Computed values

crystal & space group & case & method & result \\
\hline
HfTiNi₂Cu₂In₂ & P4̄m2 & neutral Ti-on-Ni antisite, pure-element reservoirs, 32-atom supercell & PBEsol & formation energy 1.78 eV \\
Zr₃Ta₂C₅ & C2/m & - & vdW-DF-cx & electronic density of states near the Fermi level (within about 0.4 eV) 0.266 states/eV per atom \\
Sr2PbZr3F18 & Immm & - & SevenNet-0+D3(BJ) (machine-learned potential) & E_f -3.56 eV/atom \\
Li₈Rh₄Al₃Ga & P4̄3m & - & PBEsol & electronic density of states near the Fermi level (within about 0.4 eV) 0.309 states/eV per atom; mixing energy relative to Li₂RhGa and Li₂RhAl in the F4̄3m structure -0.747 meV atom⁻¹ \\
W₇Mo₅ & Cmmm & neutral W-on-Mo antisite (site 2 of 3), 24-atom simulation cell & r²SCAN+SOC & electronic density of states near the Fermi level (within about 0.4 eV) 0.485 states/eV per atom \\
MnGaGe & P4/nmm & substitutional Nb on the Ge site, site fraction 1/8 & PBEsol+DMFT & max. long-lived d moment (PM state) 2.625 μB; largest equal-time local magnetic moment of any d shell 3.039 μB \\
PtAg₃ & R3̄m & - & HSE06 & electronic density of states near the Fermi level (within about 0.2 eV) 0.273 states/eV per atom; mean Fermi velocity ⟨v_F⟩ 11.93 10⁵ m/s \\
Zn₃HgSe₂Te₂ & Amm2 & - & MACE-MPA-0 (machine-learned potential) & E_f -0.47 eV/atom \\
LaIrZn & P31m & substitutional Al on the Zn site, site fraction 1/9 & r2SCAN & electronic density of states near the Fermi level (within about 0.4 eV) 0.490 states/eV per atom \\
cesium tetrachloroferrate(III) & Pnma & neutral missing Fe atom, pure-element reservoirs, 24-atom supercell & r2SCAN & formation energy 5.58 eV \\
Zr₂Ti₅NiSi₈ & Pm & neutral missing Si atom (site 1 of 8), 32-atom simulation cell & LDA & electronic density of states near the Fermi level (within about 0.4 eV) 0.603 states/eV per atom \\
Mg₄Ir₂GeSi & P6̄m2 & substitutional Al on the Ge site, site fraction 1/4 & MACE-MPA-0 (machine-learned potential) & ΔE_sub -0.44 eV \\